HSE06 run on m-hafnium oxide, In_{Hf}-La_{Hf} complex finished: binding energy of the complex (energy released on pairing) for Fermi energy at mid-gap = -0.09 eV, binding energy of the complex (energy released on pairing) for Fermi energy at the conduction band edge = -0.09 eV
r²SCAN run on monoclinic zirconia (P2_1/c, No. 14), F_{O}-Va_{Zr} complex (remark: the host may rearrange around F_O–v_Zr(0); F_O–v_Zr can rearrange into a lower defect; the host may rearrange around v_Zr(-1); v_Zr can rearrange into a lower defect) finished: binding energy of the complex (energy released on pairing) for F_{O}[+] + Va_{Zr}[-] ⇌ (F_{O}–Va_{Zr})[0] = 0.90 eV
HSE06 run on corundum (alumina), C_{Al}-Ti_{Al} complex finished: binding energy of the complex (energy released on pairing) for C_{Al}[+] + Ti_{Al}[+] ⇌ (C_{Al}–Ti_{Al})[2+] = 0.56 eV